First-principles data

With r2SCAN+rVV10//rev-vdW-DF2, we obtain for HCHO* → CH2* + O* on Ru(0001) with 2.9 trimethylenemethane units per nm² preadsorbed (1.02 nm² cell, tmm: trimethylenemethane) (remark: not checked against measurements) a reaction energy relative to isolated adsorbed species, without coadsorbate interactions of -0.98 eV.
With RPBE//rev-vdW-DF2, we obtain for H2(ads) → 2 H(ads) on the Ir(111) surface with a preadsorbed Me-amd coverage of 2.5 nm⁻² (1.61 nm² cell, Me-amd: N,N'-dimethylacetamidinate) (remark: not checked against measurements) a reaction energy relative to isolated adsorbed species, without coadsorbate interactions of -0.62 eV.
With rev-vdW-DF2, we obtain for CH3OH* → CH3* + OH* on CO-precovered Rh(211) (9.4 CO/nm²) (periodic surface cell of 1.07 square nanometres) (remark: not checked against measurements; the layer rearranges into a higher form than its reference, and a lower one may exist) a reaction energy relative to isolated adsorbed species, without coadsorbate interactions of 0.37 eV.